compound; space group; functional; result
orthorhombic TlSr2FeO5; Cmc21; r2SCAN+U shifted to the HSE06 gap; "real part of the refractive index for E ∥ a at 589 nm 2.25; b-axis refractive index at 589 nm 2.15; refractive index n in the crystallographic c direction at λ = 589 nm 2.19"
orthorhombic Np2O(PO4)2; Cmce; r2SCAN shifted to the HSE06 gap; "real part of the refractive index for E ∥ a at 589 nm 1.70; b-axis refractive index at 589 nm 1.87; refractive index n in the crystallographic c direction at λ = 589 nm 1.77"
orthorhombic CaBiO2(NO3); Imm2; r2SCAN+rVV10 shifted to the HSE06 gap; "real part of the refractive index for E ∥ a at 589 nm 1.90; b-axis refractive index at 589 nm 2.13; refractive index n in the crystallographic c direction at λ = 589 nm 2.01"
C15H11NO2; P-1; r2SCAN+rVV10 shifted to the HSE06 gap; "real part of the refractive index for E ∥ a at 589 nm 1.69; refractive index n for 589 nm light polarised at 33° to the c axis 1.90; real part of the refractive index at 589 nm with the electric field 47° off the b axis 2.04"
RbKSn2Bi2; P3m1; r2SCAN+rVV10 shifted to the HSE06 gap; "ordinary index n_o at 589 nm (E ⊥ c) 4.67; refractive index n in the crystallographic c direction at λ = 589 nm 3.02"
trigonal SrHgZnF6; P-31c; r2SCAN shifted to the HSE06 gap; "ordinary index n_o at 589 nm (E ⊥ c) 1.55; refractive index n in the crystallographic c direction at λ = 589 nm 1.51"
monoclinic MnCr2Se3S; Cm; r2SCAN shifted to the HSE06 gap; "b-axis refractive index at 589 nm 4.11; refractive index n for 589 nm light polarised at 51° to the c axis 4.31; index of refraction at 589 nm along a principal axis tilted 24° from a 4.38"
La4Bi2S9; Pnma; r2SCAN+rVV10 shifted to the HSE06 gap; "real part of the refractive index for E ∥ a at 589 nm 3.32; b-axis refractive index at 589 nm 3.21; refractive index n in the crystallographic c direction at λ = 589 nm 3.20"
orthorhombic VPtSi; Pnma; r2SCAN shifted to the HSE06 gap; "real part of the refractive index for E ∥ a at 589 nm 3.33; b-axis refractive index at 589 nm 5.01; refractive index n in the crystallographic c direction at λ = 589 nm 4.01"
monoclinic K2FeO3; C2/c; r2SCAN+U shifted to the HSE06 gap; "index of refraction at 589 nm along a principal axis tilted 20° from a 1.91; b-axis refractive index at 589 nm 2.30; refractive index n for 589 nm light polarised at 18° to the c axis 2.43"
monoclinic Li3Cr2PuS6; C2/m; r2SCAN shifted to the HSE06 gap; "refractive index at 589 nm approximately along c* 2.59; index of refraction at 589 nm along a principal axis tilted 9° from a 2.91; b-axis refractive index at 589 nm 3.15"
trigonal RbInSnF6; P312; r2SCAN shifted to the HSE06 gap; "ordinary index n_o at 589 nm (E ⊥ c) 1.59; refractive index n in the crystallographic c direction at λ = 589 nm 1.54"
triclinic CsBe2(HPO4)(PO4); P-1; r2SCAN shifted to the HSE06 gap; "index of refraction at 589 nm along a principal axis tilted 34° from a 1.58; refractive index n for 589 nm light polarised at 25° to the c axis 1.58; real part of the refractive index at 589 nm with the electric field 43° off the b axis 1.60"
monoclinic YScI6; C2; r2SCAN+rVV10 shifted to the HSE06 gap; "refractive index at 589 nm approximately along c* 2.22; b-axis refractive index at 589 nm 2.28; index of refraction at 589 nm along a principal axis tilted 3° from a 2.29"
orthorhombic NaCaAsO4; Pnma; r2SCAN shifted to the HSE06 gap; "real part of the refractive index for E ∥ a at 589 nm 1.66; b-axis refractive index at 589 nm 1.64; refractive index n in the crystallographic c direction at λ = 589 nm 1.67"
monoclinic RbPbMnBr5; C2/c; r2SCAN+U+rVV10 shifted to the HSE06 gap; "refractive index at 589 nm nearly parallel to a* 1.92; b-axis refractive index at 589 nm 1.95; refractive index n for 589 nm light polarised at 8° to the c axis 1.97"
Ca2Fe22O33; P1; r2SCAN+U shifted to the HSE06 gap; "real part of the refractive index at 589 nm with the electric field 44° off the b axis 2.36; real part of the refractive index at 589 nm with the electric field 57° off the b axis 2.40; index of refraction at 589 nm along a principal axis tilted 33° from a 2.44"
tetragonal Cs2TlIF2; P4/mmm; r2SCAN+rVV10 shifted to the HSE06 gap; "ordinary index n_o at 589 nm (E ⊥ c) 1.83; refractive index n in the crystallographic c direction at λ = 589 nm 2.02"
monoclinic AgVCl5; C2/c; r2SCAN+U+rVV10 shifted to the HSE06 gap; "b-axis refractive index at 589 nm 2.04; refractive index n for 589 nm light polarised at 4° to the c axis 2.06; refractive index at 589 nm nearly parallel to a* 2.20"
monoclinic C9H6CoN6O2; C2/m; r2SCAN+rVV10 shifted to the HSE06 gap; "refractive index at 589 nm nearly parallel to a* 1.78; b-axis refractive index at 589 nm 1.87; refractive index n for 589 nm light polarised at 10° to the c axis 2.01"
triclinic C15H13FN2O3; P-1; r2SCAN+rVV10 shifted to the HSE06 gap; "real part of the refractive index at 589 nm with the electric field 43° off the b axis 1.52; index of refraction at 589 nm along a principal axis tilted 24° from a 1.96; refractive index n for 589 nm light polarised at 47° to the c axis 2.14"
triclinic Cr2RuSe4; P-1; r2SCAN shifted to the HSE06 gap; "real part of the refractive index at 589 nm with the electric field 6° off the b axis 3.57; index of refraction at 589 nm along a principal axis tilted 26° from a 3.65; refractive index n for 589 nm light polarised at 29° to the c axis 4.03"
orthorhombic C12H8Br2CoN4; Pnnm; r2SCAN+rVV10 shifted to the HSE06 gap; "real part of the refractive index for E ∥ a at 589 nm 1.93; b-axis refractive index at 589 nm 1.96; refractive index n in the crystallographic c direction at λ = 589 nm 1.64"
monoclinic Ba2CrH7; C2/c; r2SCAN shifted to the HSE06 gap; "refractive index n for 589 nm light polarised at 12° to the c axis 1.97; b-axis refractive index at 589 nm 1.97; index of refraction at 589 nm along a principal axis tilted 12° from a 2.00"
tetragonal HgFeBr4; P-42c; r2SCAN+U+rVV10 shifted to the HSE06 gap; "ordinary index n_o at 589 nm (E ⊥ c) 2.13; refractive index n in the crystallographic c direction at λ = 589 nm 2.12"
kyawthuite (BiSbO4); C2/c; r2SCAN shifted to the HSE06 gap; "b-axis refractive index at 589 nm 2.22; refractive index n for 589 nm light polarised at 7° to the c axis 2.24; refractive index at 589 nm nearly parallel to a* 2.31"
monoclinic Ag2NbO2(PO4); C2/m; r2SCAN shifted to the HSE06 gap; "b-axis refractive index at 589 nm 1.93; refractive index n for 589 nm light polarised at 27° to the c axis 1.99; index of refraction at 589 nm along a principal axis tilted 24° from a 2.08"
monoclinic SrTaF7; P21/m; r2SCAN shifted to the HSE06 gap; "b-axis refractive index at 589 nm 1.56; index of refraction at 589 nm along a principal axis tilted 8° from a 1.56; refractive index at 589 nm approximately along c* 1.57"
monoclinic PdGeS3; C2/m; r2SCAN+rVV10 shifted to the HSE06 gap; "index of refraction at 589 nm along a principal axis tilted 5° from a 2.62; refractive index at 589 nm approximately along c* 3.10; b-axis refractive index at 589 nm 3.17"
monoclinic PmPuBr5; P21/m; r2SCAN+rVV10 shifted to the HSE06 gap; "index of refraction at 589 nm along a principal axis tilted 33° from a 1.92; refractive index n for 589 nm light polarised at 34° to the c axis 2.12; b-axis refractive index at 589 nm 2.32"
rhombohedral Rh3TlSnS2; R-3m; r2SCAN shifted to the HSE06 gap + spin-orbit coupling; "ordinary index n_o at 589 nm (E ⊥ c) 2.60; refractive index n in the crystallographic c direction at λ = 589 nm 3.59"
hexagonal Na3Ca3GaP4; P63mc; r2SCAN shifted to the HSE06 gap; "ordinary index n_o at 589 nm (E ⊥ c) 2.93; refractive index n in the crystallographic c direction at λ = 589 nm 2.97"